Computed values

formation of MoO(NH)* and H2O* from MoO(NH)(OH)* and H* on the (001) facet of β-Mo2N terminated by both molybdenum and nitrogen
functional: optB88-vdW//rev-vdW-DF2
remark: the same calculation in rev-vdW-DF2 missed its lab check
E_a relative to separately adsorbed reactants: 1.34 eV

one added water molecule (whole or as two hydroxyls) in amorphous In-Ga-Zn oxide (In:Ga:Zn = 10:1:1), mean over sites beside voids
functional: DD-PBE0
remark: a learned potential made the glass; not checked against measurements, and a related check on crystals missed
energy change on splitting the molecule into two hydroxyl groups: -0.73 eV

PbTaS2 (space group P6_3/mmc, No. 194), DFT-r2SCAN optimised crystal structure
functional: r2SCAN + Boltzmann transport with a constant relaxation time
remark: this method missed its lab check on Hall coefficients for a constant mean free path; may not be converged; so anisotropic that a polycrystal's value can lie far from the mean
ordinary Hall effect (OHE) coefficient in a weak a-axis magnetic field at 295 K (negative for electrons): 2.44 ×10⁻¹⁰ m³/C
low-field ordinary Hall coeff. (295 K, B ∥ c, n-type negative): 0.582 ×10⁻¹⁰ m³/C
ordinary R_H at 295 K (low-field limit, directional average, negative if electron-like): 1.82 ×10⁻¹⁰ m³/C

GeAsSe (space group Pnna), interstitial P
functional: HSE06
remark: the guest may have taken a host atom's site
closest phosphorus–arsenic distance, charge state +3: 2.36 angstrom
closest phosphorus–arsenic distance, charge state +2: 2.35 angstrom